gas-phase dissociative ionization e⁻ + ZnMe2(PMe3) → ZnMe2 + PMe3⁺ + 2 e⁻ by ωB97M-V//ωB97X-D3(BJ) (remark: not checked against measurements) => 0 K thermochemical threshold energy 8.05 eV
reaction SiHBrI₂(g) + e⁻ → SiBrI₂(g) + H⁻(g) by ωB97M-V//ωB97X-D3(BJ) (remark: not checked against measurements) => 0 K thermochemical threshold energy 2.85 eV
reaction SbClBr₂(g) + e⁻ → SbClBr(g) + Br⁻(g) by ωB97M-V//ωB97X-D3(BJ) (remark: not checked against measurements) => 0 K thermochemical threshold energy -0.57 eV
EI fragmentation Te(SiH₃)₂ + e⁻ → [SiH₃]⁺ + Te(SiH₃) + 2e⁻ (gas phase) by r2SCAN-D4//ωB97X-D3(BJ) (remark: not checked against measurements) => 0 K thermochemical threshold energy 10.89 eV
the gas-phase ion-pair formation e⁻ + Si(nPr)(OMe)2 → Si(OMe)2⁺ + nPr⁻ + e⁻ by PBE0-D3(BJ)//ωB97X-D3(BJ) (remark: not checked against measurements) => 0 K thermochemical threshold energy 10.25 eV
gas-phase dissociative electron attachment e⁻ + TaCl4(StBu) → TaCl3(StBu)⁻ + Cl by B2GP-PLYP-D3(BJ)//ωB97X-D3(BJ) (remark: not checked against measurements) => 0 K thermochemical threshold energy 2.19 eV
gas-phase dissociative ionization e⁻ + InCl3(py) → InCl3⁺ + pyridine + 2 e⁻, py: pyridine by r2SCAN-D4//ωB97X-D3(BJ) (remark: not checked against measurements) => 0 K thermochemical threshold energy 12.20 eV
reaction MnF₂(g) + e⁻ → MnF⁻(g) + F(g) by CCSD(T)//ωB97X-D3(BJ) (remark: not checked against measurements) => 0 K thermochemical threshold energy 4.38 eV
EI fragmentation NbO(OH)₂ + e⁻ → [OH]⁺ + NbO(OH) + 2e⁻ (gas phase) by CCSD(T)//ωB97X-D3(BJ) (remark: not checked against measurements; some of this molecule's thresholds have a large triples correction) => 0 K thermochemical threshold energy 18.35 eV
reaction IrO₂(OH)₂(g) + e⁻ → IrO(OH)₂⁻(g) + O(g) by CCSD(T)//ωB97X-D3(BJ) (remark: not checked against measurements; some of this molecule's thresholds have a large triples correction; a ground state's spin is unsure) => 0 K thermochemical threshold energy 1.30 eV
the gas-phase dissociative ionization e⁻ + tBuF → CH3CFCH3⁺ + CH3 + 2 e⁻, parent molecule: tert-butyl fluoride by r2SCAN-D4//ωB97X-D3(BJ) => 0 K thermochemical threshold energy 10.54 eV
electron-impact cracking of IrCl₃(NH₂) gas to IrCl₂(NH₂)⁺ + Cl + 2e⁻ by PBE0-D3(BJ)//ωB97X-D3(BJ) (remark: not checked against measurements) => 0 K thermochemical threshold energy 10.93 eV
gas-phase dissociative ionization e⁻ + SbHMe2 → SbMe2 + H⁺ + 2 e⁻ by r2SCAN-D4//ωB97X-D3(BJ) (remark: not checked against measurements) => 0 K thermochemical threshold energy 16.33 eV
the gas-phase ion-pair formation e⁻ + NCl2 → NCl⁺ + Cl⁻ + e⁻ by r2SCAN-D4//ωB97X-D3(BJ) (remark: not checked against measurements) => 0 K thermochemical threshold energy 9.44 eV
the gas-phase ion-pair formation e⁻ + AsH2(NHMe) → AsH(NHMe)⁺ + H⁻ + e⁻ by r2SCAN-D4//ωB97X-D3(BJ) (remark: not checked against measurements) => 0 K thermochemical threshold energy 9.20 eV
F⁻ formation from gaseous SiF₂Cl by electron-induced ion-pair dissociation, leaving SiFCl⁺ by B2GP-PLYP-D3(BJ)//ωB97X-D3(BJ) (remark: not checked against measurements) => 0 K thermochemical threshold energy 11.24 eV
gas-phase dissociative ionization e⁻ + InCpMe2 → InCpMe⁺ + CH3 + 2 e⁻ by PBE0-D3(BJ)//ωB97X-D3(BJ) (remark: not checked against measurements) => 0 K thermochemical threshold energy 8.27 eV
H⁻ formation from gaseous SnH₂(AsH₃) by electron-induced ion-pair dissociation, leaving SnH(AsH₃)⁺ by r2SCAN-D4//ωB97X-D3(BJ) (remark: not checked against measurements) => 0 K thermochemical threshold energy 8.50 eV
gas-phase dissociative ionization e⁻ + Ga(O)Me → GaO + CH3⁺ + 2 e⁻ by B2GP-PLYP-D3(BJ)//ωB97X-D3(BJ) (remark: not checked against measurements) => 0 K thermochemical threshold energy 12.89 eV
gas-phase ion-pair formation e⁻ + Si(NMe2)3(NEtMe) → Si(NMe2)3⁻ + NEtMe⁺ (rearranged) + e⁻ by B2GP-PLYP-D3(BJ)//ωB97X-D3(BJ) (remark: not checked against measurements) => 0 K thermochemical threshold energy 8.44 eV
reaction SiF₂ClBr(g) + e⁻ → SiFClBr(g) + F⁻(g) by r2SCAN-D4//ωB97X-D3(BJ) (remark: not checked against measurements) => 0 K thermochemical threshold energy 3.23 eV
electron-impact cracking of ZrOBr gas to ZrO⁺ + Br + 2e⁻ by r2SCAN-D4//ωB97X-D3(BJ) (remark: not checked against measurements) => 0 K thermochemical threshold energy 11.11 eV
gas-phase dissociative ionization e⁻ + SiH2(NCMe) → SiH2 + MeCN⁺ + 2 e⁻, NCMe: acetonitrile by r2SCAN-D4//ωB97X-D3(BJ) (remark: not checked against measurements) => 0 K thermochemical threshold energy 12.83 eV
electron-impact cracking of BHI₂ gas to BHI⁺ + I + 2e⁻ by r2SCAN-D4//ωB97X-D3(BJ) (remark: not checked against measurements) => 0 K thermochemical threshold energy 10.91 eV